Computed values

With r2SCAN+rVV10, we obtain for Pnnm Bi₂O₂S(110)/R3̄m GeSb₂Te₄(0001) a work per unit area to separate the interface into two free surfaces of 0.28 J/m^2, a shortest interatomic distance across the interface of 3.30 Å and an interface dipole (ID) of -0.05 eV.